Computed values

transition-state theory on HSE06-D3(BJ)//r2SCAN+rVV10 run on hydrogen-covered silicon (001)-2×1 surface with its in-plane lattice parameter changed by −3.0%, reaction H* + H* → H2(g) (recombinative desorption) at the two atoms of one dimer (Si-H and Si-H), 2.22 nm² cell (remark: r2SCAN+rVV10 missed its lab check on barriers) finished: base-10 logarithm of the barrier-crossing rate constant in s⁻¹ at 400 °C = -5.9, base-10 logarithm of the barrier-crossing rate constant in s⁻¹ at 600 °C = -1.5, base-10 logarithm of the barrier-crossing rate constant in s⁻¹ at 800 °C = 1.3, base-10 logarithm of the barrier-crossing rate constant in s⁻¹ at 1000 °C = 3.2
transition-state theory on ωB97M-V//r2SCAN+rVV10 with a CCSD(T) cluster correction run on alpha-cristobalite SiO2 (101) surface, single silanol coverage 4.9 /nm², reaction O-Si(OEt)3* → O-Si(OH)(OEt)2* + CH2=CH2 (alkene elimination; following O-H* + Si(OEt)4 → O-Si(OEt)3* + EtOH; the grafted Si is bonded to one O of the surface), 1.63 nm² cell (remark: not checked against measurements) finished: base-10 logarithm of the barrier-crossing rate constant in s⁻¹ at 100 °C = -18.1, base-10 logarithm of the barrier-crossing rate constant in s⁻¹ at 200 °C = -11.6, base-10 logarithm of the barrier-crossing rate constant in s⁻¹ at 300 °C = -7.3, base-10 logarithm of the barrier-crossing rate constant in s⁻¹ at 400 °C = -4.3
transition-state theory on rev-vdW-DF2//r2SCAN+rVV10 run on (2×1)-reconstructed Si0.5Ge0.5(100) surface with each dimer atom terminated by one chlorine atom, etch step (*Ge)SiCl3 + *Ge-Cl → *Ge-*Ge + SiCl4(g), where the two that stay were already bonded before the step (SiCl4 leaving, with a neighbour's Cl; once the site has reacted with 2 HCl), at the Si that starts bonded to Cl at 2.03, Cl at 2.03, Cl at 2.04 and Ge at 2.43 Å, whose 2.43 Å bond breaks, 1.22 nm² cell (remark: r2SCAN+rVV10 missed its lab check on barriers; includes the strain of a crowded layer; one random arrangement of the alloy) finished: log₁₀[k(25 °C)/s⁻¹] for the barrier-crossing step = -2.7, log₁₀[k(250 °C)/s⁻¹] for the barrier-crossing step = 4.1, log₁₀[k(600 °C)/s⁻¹] for the barrier-crossing step = 7.7